DFT results

Calculations on nitrogen incorporated on the oxygen sublattice in rhombohedral TiBaO3 in R3m, #160 with DD-RSH-CAM yield a nearest-neighbour N–O distance, charge state +2 of 1.34 Å, an off-center distance of the N dopant, charge state +2 of 0.23 Å, a nearest-neighbour N–Ti distance, charge state -1 of 1.84 Å and an off-center distance of the N dopant, charge state -1 of 0.09 Å.